## amorphous InGaZnO4, O atom (bonded to 2 In and 1 Ga; 3.83 Å from the defect) at an O vacancy (charge +2; the missing O was bonded to 2 In and 1 Zn; nearest metals In at 1.9 Å, In at 2.3 Å, Zn at 2.4 Å, Ga at 3.4 Å and Ga at 3.5 Å)
HSE06 on r2SCAN geometries results
remark: such values missed their lab check; a learned potential made the glass; includes a lasting rearrangement of the glass
¹⁷O C_Q: 3.88 MHz

## 4H-SiC (P63mc) with As on 2.08% of the C sites (1.0×10²¹ cm⁻³), periodic array of neutral dopants, site beside 4 Si (hexagonal), at the undoped r2SCAN lattice, site symmetry 3m, no spin-orbit coupling
LAK on r2SCAN geometries results
remark: not checked against measurements; another form is close in energy, and other methods may prefer it
energy of the lowest split conduction-band-edge level in the doped crystal relative to the undoped edge: -0.416 eV
spectral weight carried by the lowest level arising from the conduction-band-edge splitting: 25 %
doping-induced shift of the second-lowest level of the split conduction band edge: -0.091 eV
spectral weight of the second-lowest level formed by splitting of the conduction band edge E_c: 8 %
doping-induced shift of the third-lowest sublevel of the split conduction band edge: -0.012 eV
spectral weight of the third-lowest level into which the conduction band edge splits: 65 %